Simulation summary

A Si atom (in C4H12NSi; bonded to N and 2 C, and to O of the surface) of reacted SiMe2(NMe2)2 (split into C4H12NSi (on Hf and O) and C2H6N (on Hf)) on bare monoclinic HfO2(-111) (coverage 0.76 per nm²) was studied in HSE06 ΔSCF on r²SCAN+rVV10 geometries (remark: not checked against measurements; other products may be lower), where its Si 2p3/2 core-level shift relative to Si bonded to 2 N and 2 C in gas-phase SiMe2(NMe2)2 equals 0.85 eV.
the reaction Mo(CH2CHCH2)Cp(CO)2* → Mo(CH2CHCH2)(CO)2* + (Cp)* on Mo(110) precovered with 1.7 (Cp) per nm² (1.75 nm² cell) was studied in r²SCAN+rVV10//rev-vdW-DF2 (remark: the same calculation in rev-vdW-DF2 missed its lab check on clean surfaces' barriers; an adsorbed state may be short-lived; a lower path may have been missed; only an estimate, as no saddle converged; DFT didn't follow the whole path), where its activation barrier relative to the adsorbed reactant equals 2.80 eV.